{"compound": "BiSbTe3", "space_group": "P2/m", "system": "P on Bi's site, an ordered alloy, with the pure elements as reservoirs", "method": "hybrid DFT (HSE06)", "remark": "an unsure finite-size correction; not checked against measurements", "defect formation enthalpy with the Fermi energy at midgap [eV]": 1.18, "equilibrium charge state for a mid-gap Fermi level [e]": 0.00, "formation energy in the 0 charge state with the Fermi level at the valence band maximum [eV]": 1.18}
{"compound": "[Cu(C5H8NO2)(H2O)4]⁺ cation in water", "system": "octahedral, doublet, ligand bound by 1 amine N and 1 carboxyl O; ligand, in any protonation state: L-prolinate", "method": "B3LYP-D4/C-PCM with no outer waters", "r(Cu–O_carboxyl) [Å]": 1.955, "length of the bond between Cu and the amine N of the ligand [Å]": 2.009, "length of the shortest Cu–OH₂ bond [Å]": 2.059, "maximum Cu–O distance to coordinated water [Å]": 2.450}
{"compound": "HfZrO4", "space_group": "Pc", "system": "V_{Hf}-W_{Hf} pair, polar orthorhombic phase, Hf and Zr in alternate (001) planes, charge -3, spin 1/2, about C1 symmetry, nucleus: O with 1 W at 2.02 Å, 2 Zr at 2.15 to 2.26 Å and 1 Hf at 2.37 Å, 2.02 Å from the atom with the most spin", "method": "hybrid DFT (HSE06)", "Fermi contact hyperfine coupling a_iso of ¹⁷O [MHz]": 1.67, "anisotropic ¹⁷O hyperfine coupling constant b (A∥ = a + 2b) [MHz]": -4.11, "¹⁷O quadrupole coupling constant [MHz]": -2.76, "electric field gradient asymmetry parameter": 0.65, "N↑ − N↓ in the atom's Voronoi cell [electrons]": 0.029, "PAW-sphere p spin population of the atom [electrons]": 0.004}
{"compound": "Ga2O3 in the amorphous phase", "system": "Ga atom (neighbours O at 1.84, 1.88, 1.92 and 1.99 Å; nearest metal Ga at 2.72 Å; 1.82 Å from the defect) at an O vacancy with one H 2.5 Å away (charge 0; as H on metal; the missing O was bonded to 3 Ga; the metals nearest to the vacant site are Ga at 1.8 Å, Ga at 1.8 Å, Ga at 2.5 Å, Ga at 3.1 Å and Ga at 3.4 Å)", "method": "LAK on r²SCAN geometries", "remark": "not checked against measurements; a learned potential made the glass; the isotropic part lacks core polarization; this form is never the stable one in HSE06", "A_iso(⁶⁹Ga) [MHz]": 338, "principal value of A(⁶⁹Ga) with the smallest magnitude [MHz]": 313, "gallium-69 principal hyperfine parameter A of intermediate magnitude [MHz]": 316, "largest-magnitude ⁶⁹Ga A-tensor principal component [MHz]": 386}
{"compound": "CoSi", "space_group": "P213", "system": "substrate-free layer, 0.62 nm thick, parallel to the (110) plane, 12 atomic layers, Si-terminated on both faces and cut 0.58 Å above the next Co/Si layer, ordered F adlayer of 3.7 atoms/nm² on the top face, 300 K, current along [001]", "method": "PBEsol on rescaled r²SCAN geometries", "remark": "not checked against measurements; functionals differ widely on its moments", "ballistic conductance per unit width for a Fermi level shift of -0.2 eV [G₀/nm]": 2.01, "ballistic conductance per unit width for a Fermi level shift of -0.1 eV [G₀/nm]": 2.27, "ballistic conductance per unit width for a Fermi level shift of +0.1 eV [G₀/nm]": 3.09, "ballistic conductance per unit width for a Fermi level shift of +0.2 eV [G₀/nm]": 2.66}
{"compound": "Be on Ru's site in amorphous Ru70Ta30", "system": "mean over sites", "method": "RPBE on r²SCAN geometries", "remark": "not checked against measurements; a learned potential made the glass; sites were chosen for an easy hop of the host's atom", "activation barrier for a jump into an adjacent vacant Ru site [eV]": 0.35}
{"compound": "monoclinic HfO2", "space_group": "P21/c", "system": "N on O's site next to Ti on Hf's site, charge +2, spin 1/2, on the O site with 3 Hf at a mean 2.08 Å, about C1 symmetry, nucleus: O with 1 N at 1.37 Å, 2 Hf at 2.23 to 2.26 Å and 1 Ti at 2.26 Å, 1.37 Å from the atom with the most spin", "method": "DD-PBE0 on HSE06 geometries", "Fermi contact hyperfine coupling a_iso of ¹⁷O [MHz]": -10.9, "anisotropic ¹⁷O hyperfine coupling constant b (A∥ = a + 2b) [MHz]": -20.3, "¹⁷O quadrupole coupling constant [MHz]": -11.3, "N↑ − N↓ in the atom's Voronoi cell [electrons]": 0.115}
{"compound": "polar Pca2₁ phase of Hf0.5Zr0.5O2 with 6.25 cat.% Sr and compensating vacancies on 3.12% of O sites", "system": "(001)-oriented film, ε = +2% (biaxial), one Hf15Zr15Sr2O62 special quasirandom structure, monodomain, x1 along the long cell axis, x3 along P referenced to fluorite", "method": "DFT (PBEsol)", "remark": "not checked against measurements", "elastic stiffness coefficient c44 (Voigt notation) [GPa]": 75, "elastic stiffness coefficient c55 (Voigt notation) [GPa]": 55, "elastic stiffness coefficient c66 (Voigt notation) [GPa]": 80}
{"compound": "theta-Al2O3", "space_group": "C2/m", "system": "N_{O}-F_{O} pair, charge +1, spin 1/2, on the O site with 3 Al at a mean 1.83 Å and the O site with 3 Al at a mean 1.79 Å, about C1 symmetry, nucleus: Al with 4 O at 1.86 to 1.99 Å and 1 N at 1.88 Å, 1.88 Å from the atom with the most spin", "method": "DD-PBE0 on HSE06 geometries", "N↑ − N↓ in the atom's Voronoi cell [electrons]": 0.000}
{"compound": "NiSi2", "space_group": "Fm-3m", "system": "Ir in solid solution, Δμ_i ≤ 0 and vacancy E_f ≥ 0 as the only bounds on the rich limits, no limits from other compounds", "method": "DFT (r2SCAN)", "remark": "this method missed its lab check; this route is in doubt", "activation energy for Ni-vacancy-mediated diffusion at equilibrium under Ni-rich conditions, referenced to the most stable site [eV]": 6.59, "equilibrium activation energy Q for diffusion via Ni vacancies in the Si-rich limit, measured from its lowest-energy site [eV]": 6.26}
{"compound": "C", "space_group": "Fd-3m", "system": "C_{i}-S_{C} pair, q = +1, S = 1/2, approximately C1 symmetry", "method": "r²SCAN on HSE06 geometries", "net spin magnetization summed over all C sites [electrons]": 0.99, "net spin magnetization summed over all S sites [electrons]": 0.01}
{"compound": "gas-phase dissociation Sn(allyl)Me3 → Sn(allyl)Me2 + CH3", "method": "CCSD(T)//ωB97X-D3(BJ)", "remark": "not checked against measurements", "energy required to break the bond at T = 0 K [eV]": 2.96}
{"compound": "the aqueous cleavage of the Si-Si bond of SiHF-Si on an edge of a ten-atom cage cut from silicon and capped with H, as on a (100) face (a cluster model of silicon) by F⁻ with NH4⁺", "system": "3 further explicit waters, etchant at 1 mol/L, its parts already together, associative path", "method": "PBE0-D3(BJ)/SMD//B3LYP-D4", "remark": "this method missed its lab check; B3LYP-D4 and ωB97M-V disagree, so the saddle may be misplaced", "maximum Gibbs energy rise from the reactants or any minimum to a later transition state at 25 °C [kJ/mol]": 65.3, "base-10 logarithm of the per-bond Eyring rate in s⁻¹ at 25 °C and a pre-associated etchant concentration of 1 mol L⁻¹": 1.3}
{"compound": "Ti2AlN", "space_group": "P63/mmc", "system": "vacancy-mediated Mg diffusion, occupying the Al lattice site, associated with a missing Al atom", "method": "DFT (r2SCAN)", "remark": "this method missed its lab check", "activation energy of diffusion at a fixed vacancy concentration [eV]": 0.85}
{"compound": "reaction AlCl3* → AlCl2* + Cl* on Al-terminated θ-CuAl2(001) precovered with 1.1 iPr-amd per nm²", "system": "1.83 nm² cell, iPr-amd: N,N'-diisopropylacetamidinate", "method": "harmonic transition-state theory on optB88-vdW//rev-vdW-DF2", "remark": "the same calculation in rev-vdW-DF2 missed its lab check on clean surfaces' barriers; may be too fast, as any rise to the separated fragments isn't counted", "log10(k_f/s⁻¹) at 200 °C": 9.9, "log10(k_f/s⁻¹) at 300 °C": 10.4, "log10(k_f/s⁻¹) at 400 °C": 10.7, "log10 of the reactive sticking probability at 300 °C, assuming no blocking by the layer": 0.0}
{"compound": "Al(CH3CH(CH2)CH3)2F adsorbed on a (100)-oriented, aluminum-terminated NiAl substrate", "method": "rev-vdW-DF2", "remark": "this method missed its lab check on binding energies; some starts fell apart, so it may be short-lived", "harmonic ΔG_ads at 200 °C, 10 Pa [eV]": -1.00, "harmonic ΔG_ads at 300 °C, 10 Pa [eV]": -0.70, "harmonic ΔG_ads at 400 °C, 10 Pa [eV]": -0.41}